| crystal | case | method | remark | result |
|---|---|---|---|---|
| a-InGaZnO (In:Ga:Zn = 1:3:2) | O atom (neighbours Ga at 1.83 Å (which has 4 O), Ga at 1.90 Å (4 O), In at 2.26 Å (6 O)), quenched structure 7, no defects, broadening of 1 eV, energy axis shifted so the ZnO peak matches experiment | LAK with a full core hole on r2SCAN geometries | such values missed their lab check; a learned potential made the glass | onset of the O K-edge absorption (where the cross-section reaches 0.25 Mb) 532.28 eV; centroid of the O K-edge absorption (over 528 to 548 eV) 538.40 eV; peak energy of the O K-edge absorption (1st of 2 peaks) 534.2 eV; peak energy of the O K-edge absorption (2nd of 2 peaks) 539.1 eV |
| a-InGaZnO (In:Ga:Zn = 1:1:4) | O atom (neighbours Ga at 1.82 Å (which has 4 O), Zn at 1.88 Å (4 O), Zn at 1.96 Å (4 O)), quenched structure 6, no defects, broadening of 1 eV, energy axis shifted so the ZnO peak matches experiment | r2SCAN with half a core hole | such values missed their lab check; a learned potential made the glass | onset of the O K-edge absorption (where the cross-section reaches 0.25 Mb) 532.01 eV; centroid of the O K-edge absorption (over 528 to 548 eV) 539.13 eV; peak energy of the O K-edge absorption (1st of 2 peaks) 534.3 eV; peak energy of the O K-edge absorption (2nd of 2 peaks) 537.4 eV |
| amorphous In-Zn oxide (In:Zn = 1:2) | O atom (neighbours Zn at 2.01 Å (which has 5 O), Zn at 2.03 Å (4 O), Zn at 2.12 Å (4 O), In at 2.13 Å (6 O)), defect-free, quenched sample 7, 1 eV broadening, energy scale calibrated to ZnO's measured peak | LAK with a full core hole on r2SCAN geometries | such values missed their lab check; a learned potential made the glass | onset of the O K-edge absorption (where the cross-section reaches 0.25 Mb) 532.03 eV; centroid of the O K-edge absorption (over 528 to 548 eV) 538.33 eV; peak energy of the O K-edge absorption (1st of 2 peaks) 534.5 eV; peak energy of the O K-edge absorption (2nd of 2 peaks) 541.5 eV |
| amorphous In-Zn oxide (In:Zn = 5:1) | O atom (neighbours Zn at 1.91 Å (which has 4 O), Zn at 1.94 Å (5 O), In at 2.07 Å (5 O), In at 2.34 Å (6 O)), defect-free, quenched sample 5, 1 eV broadening, energy scale calibrated to ZnO's measured peak | r2SCAN with a full core hole | such values missed their lab check; a learned potential made the glass | onset of the O K-edge absorption (where the cross-section reaches 0.25 Mb) 531.84 eV; centroid of the O K-edge absorption (over 528 to 548 eV) 538.68 eV; peak energy of the O K-edge absorption (1st of 2 peaks) 534.6 eV; peak energy of the O K-edge absorption (2nd of 2 peaks) 545.9 eV |
| a-In<sub>2</sub>O<sub>3</sub> | mean spectrum of 56 random O atoms, undefected, smeared by 1 eV, with the energy correction that puts the ZnO peak at its measured position | r2SCAN with half a core hole | such values missed their lab check; a learned potential made the glass | onset of the O K-edge absorption (where the cross-section reaches 0.25 Mb) 531.35 eV; centroid of the O K-edge absorption (over 528 to 548 eV) 538.35 eV; peak energy of the O K-edge absorption (1st of 2 peaks) 533.5 eV; peak energy of the O K-edge absorption (2nd of 2 peaks) 538.1 eV |
| non-crystalline Ga-Zn oxide of metal composition Ga:Zn = 2:1 | O atom (neighbours Ga at 1.86 Å (which has 4 O), Zn at 1.98 Å (4 O), Zn at 2.00 Å (5 O)), quenched structure 3, no defects, broadening of 1 eV, energy axis shifted so the ZnO peak matches experiment | r2SCAN with half a core hole | such values missed their lab check; a learned potential made the glass | onset of the O K-edge absorption (where the cross-section reaches 0.25 Mb) 531.74 eV; centroid of the O K-edge absorption (over 528 to 548 eV) 538.95 eV; peak energy of the O K-edge absorption (1st of 3 peaks) 536.8 eV; peak energy of the O K-edge absorption (2nd of 3 peaks) 538.4 eV; peak energy of the O K-edge absorption (3rd of 3 peaks) 543.4 eV |
| a-InGaZnO (In:Ga:Zn = 4:2:3) | O atom (neighbours In at 2.11 Å (which has 5 O), In at 2.11 Å (5 O), In at 2.12 Å (5 O); 2.59 Å from the defect) at an O vacancy (charge +2; the missing O was bonded to 4 In; nearest metals In at 2.3 Å, In at 2.5 Å, In at 2.6 Å, Zn at 3.2 Å and In at 3.4 Å), 1 eV line broadening, absolute energy scale set by the measured peak of ZnO | LAK with a full core hole on r2SCAN geometries | such values missed their lab check; a learned potential made the glass | onset of the O K-edge absorption (where the cross-section reaches 0.25 Mb) 531.11 eV; centroid of the O K-edge absorption (over 528 to 548 eV) 538.12 eV; peak energy of the O K-edge absorption (1st of 3 peaks) 532.3 eV; peak energy of the O K-edge absorption (2nd of 3 peaks) 537.5 eV; peak energy of the O K-edge absorption (3rd of 3 peaks) 539.7 eV |
| low-density amorphous structure of InGaZnO<sub>4</sub> at 4.75 grams per cubic centimetre | O atom (neighbours Ga at 1.93 Å (which has 5 O), Zn at 2.09 Å (4 O), Zn at 2.09 Å (4 O), In at 2.17 Å (6 O)), quenched structure 7, no defects, broadening of 1 eV, energy axis shifted so the ZnO peak matches experiment | LAK with a full core hole on r2SCAN geometries | such values missed their lab check; a learned potential made the glass | onset of the O K-edge absorption (where the cross-section reaches 0.25 Mb) 531.97 eV; centroid of the O K-edge absorption (over 528 to 548 eV) 538.62 eV; peak energy of the O K-edge absorption (1st of 3 peaks) 534.8 eV; peak energy of the O K-edge absorption (2nd of 3 peaks) 538.5 eV; peak energy of the O K-edge absorption (3rd of 3 peaks) 545.9 eV |
| non-crystalline In-Ga oxide of metal composition In:Ga = 1:5 | O atom (neighbours Ga at 1.82 Å (which has 4 O), Ga at 1.90 Å (5 O), Ga at 1.92 Å (5 O)), quenched structure 8, no defects, broadening of 1 eV, energy axis shifted so the ZnO peak matches experiment | LAK with a full core hole on r2SCAN geometries | such values missed their lab check; a learned potential made the glass | onset of the O K-edge absorption (where the cross-section reaches 0.25 Mb) 532.77 eV; centroid of the O K-edge absorption (over 528 to 548 eV) 539.13 eV; peak energy of the O K-edge absorption (1st of 2 peaks) 534.8 eV; peak energy of the O K-edge absorption (2nd of 2 peaks) 538.2 eV |
| amorphous In-Zn oxide (In:Zn = 1:1) | O atom (neighbours Zn at 1.96 Å (which has 4 O), Zn at 2.02 Å (4 O), In at 2.24 Å (5 O), In at 2.26 Å (6 O)), defect-free, quenched sample 6, 1 eV broadening, energy scale calibrated to ZnO's measured peak | LAK with a full core hole on r2SCAN geometries | such values missed their lab check; a learned potential made the glass | onset of the O K-edge absorption (where the cross-section reaches 0.25 Mb) 531.92 eV; centroid of the O K-edge absorption (over 528 to 548 eV) 538.11 eV; peak energy of the O K-edge absorption (1st of 2 peaks) 534.1 eV; peak energy of the O K-edge absorption (2nd of 2 peaks) 536.1 eV |
| a-InGaZnO (In:Ga:Zn = 1:3:6) | O atom (neighbours Zn at 1.97 Å (which has 4 O), Zn at 1.97 Å (4 O), In at 2.20 Å (6 O), In at 2.37 Å (6 O)), quenched structure 6, no defects, broadening of 1 eV, energy axis shifted so the ZnO peak matches experiment | r2SCAN with a full core hole | such values missed their lab check; a learned potential made the glass | onset of the O K-edge absorption (where the cross-section reaches 0.25 Mb) 531.94 eV; centroid of the O K-edge absorption (over 528 to 548 eV) 538.11 eV; peak energy of the O K-edge absorption (1st of 2 peaks) 533.5 eV; peak energy of the O K-edge absorption (2nd of 2 peaks) 537.5 eV |
| non-crystalline Ga-Zn oxide of metal composition Ga:Zn = 1:5 | O atom (neighbours Ga at 1.89 Å (which has 4 O), Zn at 1.96 Å (4 O), Zn at 2.08 Å (5 O), Zn at 2.23 Å (4 O)), quenched structure 3, no defects, broadening of 1 eV, energy axis shifted so the ZnO peak matches experiment | r2SCAN with a full core hole | such values missed their lab check; a learned potential made the glass | onset of the O K-edge absorption (where the cross-section reaches 0.25 Mb) 532.43 eV; centroid of the O K-edge absorption (over 528 to 548 eV) 538.36 eV; peak energy of the O K-edge absorption (1st of 2 peaks) 534.7 eV; peak energy of the O K-edge absorption (2nd of 2 peaks) 545.2 eV |